| Crystal | Symmetry | Case | Functional | Result |
|---|---|---|---|---|
| strontium lead hafnium oxide (SrPbHf<sub>2</sub>O<sub>6</sub>) | No. 44 | +1.5% biaxial strain in the (100) plane | r2SCAN meta-GGA | median optical excitation energy 7.448 eV; energy difference ΔE with respect to the unstrained lattice 6.290 meV atom⁻¹; average in-plane stress (tensile positive) 4.907 GPa |
| PtCu intermetallic | No. 12 | - | r2SCAN meta-GGA | formation energy -0.1 eV/atom |
| rhodium titanium germanide (Rh<sub>10</sub>TiGe<sub>5</sub>) | No. 6 | - | PET-OMAD-S (machine-learned potential) | average volume per atom 14 Å^3/atom |
| BaRuPtO6 | P312 | - | GGA-PBEsol | magnetic moment per atom 0.2 μB per atom |
| Cs<sub>2</sub>AuBi intermetallic | No. 63 | -1.5% biaxial strain in the (001) plane | PET-OMat-S (machine-learned potential) | average volume per atom 46 Å^3/atom |
| Y<sub>3</sub>Pd<sub>2</sub>Al intermetallic | No. 123 | - | HSE06 hybrid DFT | DOS within ~0.2 eV of E<sub>F</sub> 0.501 states/eV per atom |
| Ga<sub>2</sub>SeTe<sub>2</sub> | No. 44 | +2.25% uniaxial strain along [100], other dimensions held | GLLB-SC | m<sub>h</sub>* (harmonic average over directions) 0.364 m0 |
| Cs2CaZn2S4 | C2/m | - | optB88-vdW | theoretical smallest valence-to-conduction band gap at the same k-point 2.458 eV |
| YbLa<sub>2</sub>O<sub>4</sub>I | No. 123 | +3% biaxial strain in the (001) plane | r2SCAN meta-GGA | average volume per atom 20 Å^3/atom |
| RbZnP | P-6m2 | - | optB88-vdW | Debye temperature (elastic) 319.6 K |
| germanium(IV) bromide | No. 121 | at 6 GPa | DFT-LDA | theoretical smallest valence-to-conduction band gap at the same k-point 2.162 eV |
| lead zinc sulfide (Pb<sub>3</sub>ZnS<sub>4</sub>) | No. 215 | - | HLE16 | one-third of the trace of the high-frequency dielectric tensor 5.108; long-wavelength index of refraction (isotropic average) 2.260; optical birefringence (extraordinary minus ordinary) 0.000 |